Ga2Si2O7 (C2/c); r2SCAN; rigidity modulus 72 GPa; modulus of elasticity 182 GPa
Hg2Mg (I4/mmm); PBEsol; rigidity modulus 15 GPa; modulus of elasticity 42 GPa
PdCaNa8 (Cmcm); r2SCAN; rigidity modulus 5 GPa; modulus of elasticity 13 GPa
MnAg3 (I4/mmm); r2SCAN; rigidity modulus 39 GPa; modulus of elasticity 104 GPa
Be2GeN2 (Cmc2_1); r2SCAN; rigidity modulus 70 GPa; modulus of elasticity 181 GPa
Na2Sb5O12 (R3); r2SCAN; rigidity modulus 34 GPa; modulus of elasticity 90 GPa
ZrN (P-3m1); PBEsol; rigidity modulus 158 GPa; modulus of elasticity 396 GPa; vs observed: ZrN (fcc, Fm-3m): Young's modulus 510 GPa; ZrN (rock salt, Fm-3m): shear modulus 153 GPa (average shear modulus)
SrCuBS4 (I4/mcm); r2SCAN; rigidity modulus 17 GPa; modulus of elasticity 46 GPa